First-principles data

Ta2AlC (space group P63/mmc, #194), H_i, another low-lying interstitial site, H adjacent to 3 Ta, 3 Al and 1 C, closest Ta site of the pristine host 2.09 Å away; DFT (r2SCAN) (remark: rough, from a coarse k-mesh); relaxation volume: -0.2 Å3
alpha-GaN, As_N-As_N, most stable geometry for each charge state; DFT (r2SCAN) (remark: not checked against measurements); defect relaxation volume in charge state +1 at EF = E_VBM: 33.6 Å3; relaxation volume for q = +1, EF at the CBM: 39.4 Å3; dΔE_f/dε for (001) in-plane biaxial strain (positive in tension), q = +1, εF = 0 at the VBM: -572 meV/%; strain derivative of the defect formation energy for uniaxial stress along [100] (tensile strain positive), charge state +1, EF at the VBM, minimum over defect orientations: -234 meV/%; formation energy change per unit tensile strain under [100] uniaxial stress, highest value over orientations, q = +1, EF at the valence band maximum: -111 meV/%
TiSi2 (space group Fddd, #70), Fe_Si, a < b < c; DFT (r2SCAN); point-defect relaxation volume from a 192-site supercell calculation: 2.3 Å3; d_min(defect–Si): 2.52 Å; Δr(Fe), displacement of the defect atom from the site centre: 0.11 Å; net atomic charge of the Fe defect atom from Bader analysis: -0.09 e; local magnetic moment of the Fe defect atom, positive when parallel to the cell's total moment: 2.71 Bohr magnetons
diamond cubic Si (space group Fd-3m, #227), Tc_i, most stable geometry for each charge state; DD-r²SCAN; defect relaxation volume for q = 0: 1.1 Å3; (dE_f/dε_∥)_min over orientations, (001) biaxial strain, tension positive, q = 0: -23 meV/%; (dE_f/dε_∥)_max over orientations, (001) biaxial strain, tension positive, q = 0: -1 meV/%; dE_f/dε for uniaxial stress ∥ [110] (ε > 0 in tension, q = 0, min. over orientations): -11 meV/%; highest slope of formation energy vs. tensile strain among defect orientations, uniaxial stress along [110], charge 0: -1 meV/%
C (space group Fd-3m, #227), Si on C's site at the intrinsic stacking fault on (111), in the q = 0 charge state; r²SCAN (VASP); ΔV_rel at a site remote from the fault plane: 9.0 Å3
hcp Ru (space group P63/mmc), interstitial F, in the lowest form on its migration path; DFT-PBEsol (remark: this method missed its lab check); relaxation volume: 13.0 Å3
Mo (space group Im-3m, #229), O trapped at a vacancy, oxygen with 5 Mo in its first coordination shell; DFT (r2SCAN) (remark: rough, from a coarse k-mesh); relaxation volume: -3.5 Å3
HfO2 (space group Pca21, #29), W_i, in the most stable geometry along its diffusion pathway; hybrid DFT (HSE06) (remark: not checked against measurements); defect relaxation volume in charge state +2 at EF = E_VBM: 16.2 Å3; relaxation volume for q = +2, EF at the CBM: 19.0 Å3
B2 RuAl, Zr_Ru; DFT-PBEsol (remark: not checked against measurements); relaxation volume: 10.1 Å3; biaxial strain coefficient of the formation energy, (001) plane, tensile strain positive: -146 meV/%; slope of defect formation energy vs. axial tensile strain, uniaxial stress in the [100] direction: -49 meV/%
anatase TiO2 (space group I41/amd), Al on Ti's site next to N on O's site, in its lowest form at each charge; hybrid DFT (HSE06) (remark: not checked against measurements); defect relaxation volume in charge state +4 at EF = E_VBM: 17.8 Å3; relaxation volume for q = +4, EF at the CBM: 17.0 Å3; dΔE_f/dε for (001) in-plane biaxial strain (positive in tension), q = +4, εF = 0 at the VBM: -129 meV/%; strain derivative of the defect formation energy for uniaxial stress along [100] (tensile strain positive), charge state +4, EF at the VBM, minimum over defect orientations: -127 meV/%; formation energy change per unit tensile strain under [100] uniaxial stress, highest value over orientations, q = +4, EF at the valence band maximum: 24 meV/%
theta-TaN, Cu_Ta; DFT-PBEsol (remark: not checked against measurements); relaxation volume: -1.6 Å3; biaxial strain coefficient of the formation energy, (001) plane, tensile strain positive: -42 meV/%; slope of defect formation energy vs. axial tensile strain, uniaxial stress in the [100] direction: -15 meV/%
alpha-quartz SiO2 (space group P3221, #154), N_i, most stable geometry for each charge state; hybrid DFT (HSE06) (remark: not checked against measurements); defect relaxation volume in charge state -1 at EF = E_VBM: -9.3 Å3; relaxation volume for q = -1, EF at the CBM: -26.1 Å3; dΔE_f/dε for (001) in-plane biaxial strain (positive in tension), q = -1, εF = 0 at the VBM: 4 meV/%; strain derivative of the defect formation energy for uniaxial stress along [100] (tensile strain positive), charge state -1, EF at the VBM, minimum over defect orientations: -59 meV/%; formation energy change per unit tensile strain under [100] uniaxial stress, highest value over orientations, q = -1, EF at the valence band maximum: 37 meV/%